First-principles data

HISS predicts that C on N's site next to a vacancy of N in beta-Si3N4 [P63/m] (on the N site with 3 Si neighbours at a mean 1.73 Å and the N site with 3 Si neighbours at a mean 1.74 Å, net spin 0 μB at charge +2 and 1 μB at charge +1, in a metastable form at charge +1) (remark: one charge is never the lowest (negative U); this method missed its lab check) has a (+/2+) charge transition level above the VBM of 2.05 eV and a (+/2+) charge transition level below the CBM of 4.57 eV.
hybrid DFT (HSE06) gives Cl on N's site in wurtzite AlN [P63mc] (net spin 0 μB at charge 0 and 1 μB at charge -1) a (−/0) charge transition level above the VBM of 5.36 eV and a (−/0) charge transition level below the CBM of 0.23 eV.
r2SCAN with HSE06 band edges gives a N_{i} center in ordered In0.5Al0.5P [P-4m2] (remark: a lower state may be missing) a (0/+) charge transition level above the VBM of 0.43 eV, a (0/+) charge transition level below the CBM of 1.84 eV, a (−/0) charge transition level above the VBM of 1.06 eV and a (−/0) charge transition level below the CBM of 1.21 eV.
hybrid DFT (HSE06) predicts that Pt on Si's site next to Te on Si's site in diamond cubic Si [Fd-3m] (net spin 1 μB at charge +1 and 0 μB at charge 0) (remark: the spin is unsure) has a (0/+) charge transition level above the VBM of 0.62 eV and a (0/+) charge transition level below the CBM of 0.52 eV.
HSE06 + a hydrogenic model with r2SCAN's band mass gives a Se_{Sb} center in ordered Ga0.5Al0.5Sb [P-4m2] (alloy with an ordered atomic arrangement) (remark: spin-orbit coupling matters here, and is left out; this method missed its lab check) a (0/+) charge transition level above the VBM of 1.08 eV and a (0/+) charge transition level below the CBM of 0.01 eV.
DFT (r2SCAN) predicts that a P_{O} center in beta-gallium(III) oxide (4-fold Ga-coordinated O site, mean distance 2.01 Å, total magnetic moment 0 μB for q = +5 and 1 μB for q = +4) (remark: it has rearranged away from the named sites; the same atoms are lower as another defect; one charge is never the lowest (negative U); an unsure charge correction; this method missed its lab check) has a (4+/5+) charge transition level above the VBM of 1.88 eV and a (4+/5+) charge transition level below the CBM of 1.14 eV.
hybrid DFT (HSE06) predicts that an O_{i} center in ordered AlSb0.75As0.25 [P-43m] (alloy with an ordered atomic arrangement) (remark: a lower state may be missing; spin-orbit coupling matters here, and is left out; this method missed its lab check) has a (2−/0) charge transition level above the VBM of 0.56 eV and a (2−/0) charge transition level below the CBM of 0.87 eV.
G0W0@r2SCAN + r2SCAN relaxation energies predicts that interstitial F in Zn2SnO4 [P4122] (remark: a lower state may be missing; the host's gap may be too narrow; the carriers probably lie mostly on the host's atoms; the guest may have taken a host atom's site; not converged with the cell's size; not checked against measurements) has a (+/2+) charge transition level above the VBM of 0.77 eV.
DFT (r2SCAN) gives Mg on Hf's site next to Sn on Hf's site in monoclinic HfO2 [P21/c] (in its lowest form at each charge) (remark: its two charges lie on unlike sites or axes; not checked against measurements) a (2−/0) charge transition level above the VBM of 0.58 eV, a pressure coefficient of ε(0/-2) − EV of 10 meV/GPa and a linear pressure coefficient of E_CBM − ε(0/-2) of -5 meV/GPa.
DFT (r2SCAN) predicts that an extra Mg atom in borophosphosilicate glass with three B and two P to 14 Si (mean over cells' lowest sites) (remark: not checked against measurements; the glass is a bond-switching model) has a (0/2+) charge transition level above the VBM of 2.69 eV.
HISS gives a vacancy of Al in zinc-blende AlAs [F-43m] (net spin 1 μB at charge -2 and 0 μB at charge -3) (remark: this method missed its lab check) a (3−/2−) charge transition level above the VBM of 1.63 eV and a (3−/2−) charge transition level below the CBM of 0.75 eV.
DFT (r2SCAN) gives a nearest-neighbor H_{i}–Hf_{Al} pair in alpha-aluminum oxide [R-3c] (total magnetic moment 1 μB for q = +1 and 0 μB for q = 0) (remark: one charge is never the lowest (negative U); this method missed its lab check) a (0/+) charge transition level above the VBM of 2.41 eV and a (0/+) charge transition level below the CBM of 4.74 eV.
DD-RSH-CAM predicts that an Y_{Si} center in silicon carbodiimide nitride (Si2CN4) [Aea2] (remark: this method missed its lab check) has a (−/0) charge transition level above the VBM of 1.71 eV and a (−/0) charge transition level below the CBM of 5.74 eV.
DD-PBE0 on r2SCAN geometries predicts that an extra Sn atom in porous organosilicate glass (SiCOH) with two methyl groups to three Si (energetically preferred site of each cell, arithmetic mean over cells) (remark: not checked against measurements; the glass is a bond-switching model) has a (+/2+) charge transition level above the VBM of 4.21 eV and a (0/+) charge transition level above the VBM of 5.74 eV.
DD-RSH-CAM + a hydrogenic model with r2SCAN's band mass gives a Mg_{Al} center in luzonite Ga0.75Al0.25As (alloy with an ordered atomic arrangement) (remark: this method missed its lab check) a (−/0) charge transition level above the VBM of 0.04 eV and a (−/0) charge transition level below the CBM of 1.85 eV.
hybrid DFT (HSE06) gives a nearest-neighbor As_{Ge}–As_{Ge} pair in germanium (Ge) (ground-state configuration in each charge state) (remark: the pair may not be bound) a (0/+) charge transition level above the VBM of 0.45 eV, a pressure coefficient of ε(+1/0) − EV of -13 meV/GPa and a linear pressure coefficient of E_CBM − ε(+1/0) of 64 meV/GPa.
DD-PBE0 on r2SCAN geometries gives an extra Ba atom in amorphous Si2N2O (mean over cells' lowest sites) (remark: not checked against measurements; a learned potential made the glass; the guest binds to a flaw of the glass in some cells; a charge between them is left out, as it didn't stay on the guest) a (0/2+) charge transition level above the VBM of 3.04 eV.
r2SCAN+rVV10 with HSE06 band edges predicts that interstitial P in MgZnSe2 [P-4m2] (an ordered alloy) (remark: a lower state may be missing; the host's gap may be too narrow) has a (0/+) charge transition level above the VBM of 1.41 eV, a (0/+) charge transition level below the CBM of 1.54 eV, a (−/0) charge transition level above the VBM of 1.71 eV and a (−/0) charge transition level below the CBM of 1.23 eV.
HSEsol predicts that a Se_{O} center in zinc oxide (ZnO) (ground-state configuration in each charge state) (remark: not checked against measurements) has a (+/2+) charge transition level above the VBM of 0.30 eV, a pressure coefficient of ε(+2/+1) − EV of -29 meV/GPa and a linear pressure coefficient of E_CBM − ε(+2/+1) of 44 meV/GPa.
DD-r2SCAN predicts that a nearest-neighbor O_{i}–Al_{Ga} pair in IGZO (InGaZnO4) [P2/m] (ordered cations, spin moment of 1 μB in the -1 charge state and 0 μB in the -2 charge state, with the -2 state in a metastable geometry) (remark: one charge is never the lowest (negative U); the pair isn't bound at some charges) has a (2−/−) charge transition level above the VBM of 3.01 eV and a (2−/−) charge transition level below the CBM of 1.08 eV.
DD-RSH-CAM gives interstitial Cl in rhombohedral LaAlO3 [R-3c] (remark: a lower state may be missing; r2SCAN misplaces the host's 4f levels; the carriers may be the host's own; a charge may not be stable; the host's gap may be too wide; the guest may have taken a host atom's site; this method missed its lab check) a (+/2+) charge transition level above the VBM of 1.21 eV and a (+/2+) charge transition level below the CBM of 5.21 eV.
DFT (r2SCAN) predicts that P on Si's site next to interstitial H in ZrSiO4 [I41/amd] (in its lowest form at each charge) (remark: not checked against measurements) has a (2−/0) charge transition level above the VBM of 5.00 eV, a pressure coefficient of ε(0/-2) − EV of 25 meV/GPa and a linear pressure coefficient of E_CBM − ε(0/-2) of 2 meV/GPa.
HISS gives a C_{La} center in A-lanthana (total magnetic moment 1 μB for q = +2 and 0 μB for q = +1) (remark: the same atoms are lower as another defect; the host itself traps this carrier about as well; this method missed its lab check) a (+/2+) charge transition level above the VBM of 1.07 eV and a (+/2+) charge transition level below the CBM of 4.82 eV.
DD-RSH-CAM predicts that vanadium substituting for B in c-boron nitride (remark: less sure for a partly filled d or f shell; this method missed its lab check) has a (+/2+) charge transition level above the VBM of 0.39 eV, a (+/2+) charge transition level below the CBM of 6.15 eV, a (0/+) charge transition level above the VBM of 2.06 eV, a (0/+) charge transition level below the CBM of 4.48 eV, a (−/0) charge transition level above the VBM of 5.96 eV and a (−/0) charge transition level below the CBM of 0.58 eV.
DD-RSH-CAM gives a Bi_{S} center in zinc blende cadmium sulphide (remark: spin-orbit coupling matters here, and is left out; an unsure finite-size correction; this method missed its lab check) a (3+/5+) charge transition level above the VBM of 0.42 eV and a (3+/5+) charge transition level below the CBM of 2.26 eV.
DD-RSH-CAM predicts that a Ce_{Hf} center in ordered Hf0.5Zr0.5O2 [P2_1] (alloy with an ordered atomic arrangement) (remark: less sure for a partly filled d or f shell; not checked against measurements) has a (−/0) charge transition level above the VBM of 4.21 eV and a (−/0) charge transition level below the CBM of 2.51 eV.
hybrid DFT (HSE06) predicts that F on O's site next to a vacancy of O in wurtzite BeO [P63mc] (in its lowest form at each charge) (remark: its two charges lie on unlike sites or axes; not checked against measurements) has a (−/0) charge transition level above the VBM of 7.38 eV, a pressure coefficient of ε(0/-1) − EV of 17 meV/GPa and a linear pressure coefficient of E_CBM − ε(0/-1) of 33 meV/GPa.
r2SCAN+rVV10 with HSE06 band edges + a hydrogenic model with r2SCAN's band mass gives P on Te's site in zinc-blende CdTe [F-43m] (remark: spin-orbit coupling matters here, and is left out; this method missed its lab check) a (−/0) charge transition level above the VBM of 0.07 eV and a (−/0) charge transition level below the CBM of 1.50 eV. In the lab, CdTe (F-43m) shows a defect level above the valence band of 0.32 eV (for P, deep hole trap P1 specific to P doping, not the shallow acceptor; emission activation energy, p-type, DLTS) and a defect level above the valence band of 68.2 meV (for P, acceptor on Te site, 1s3/2 ground state).
DD-RSH-CAM gives a Mo_{Sb} center in orthorhombic antimony sulfide (Wyckoff 4c, CN = 5 (S), d_avg = 2.70 Å) (remark: less sure for a partly filled d or f shell; a charge may not be stable) a (2+/3+) charge transition level above the VBM of 0.29 eV, a (2+/3+) charge transition level below the CBM of 1.53 eV, a (+/2+) charge transition level above the VBM of 0.41 eV, a (+/2+) charge transition level below the CBM of 1.40 eV, a (0/+) charge transition level above the VBM of 0.53 eV and a (0/+) charge transition level below the CBM of 1.28 eV.
DFT (r2SCAN) gives Cu on Si's site in Si2N2O [Cmc21] (net spin 1 μB at charge -2 and 0 μB at charge -3) (remark: this method missed its lab check) a (3−/2−) charge transition level above the VBM of 4.82 eV and a (3−/2−) charge transition level below the CBM of 0.81 eV.
r2SCAN with HSE06 band edges predicts that a Sc_{Zr} center in monoclinic zirconium dioxide [P2_1/c] (remark: less sure for a partly filled d or f shell; the host's gap may be too narrow; this method missed its lab check) has a (−/+) charge transition level above the VBM of 0.88 eV and a (−/+) charge transition level below the CBM of 4.33 eV.
r2SCAN with HSE06 band edges predicts that interstitial Ti in InAl3As4 [P-43m] (an ordered alloy) (remark: a lower state may be missing; less sure for a partly filled d or f shell; a charge may not be stable; an unsure finite-size correction) has a (3+/4+) charge transition level above the VBM of 0.13 eV, a (3+/4+) charge transition level below the CBM of 2.02 eV, a (2+/3+) charge transition level above the VBM of 0.17 eV and a (2+/3+) charge transition level below the CBM of 1.98 eV.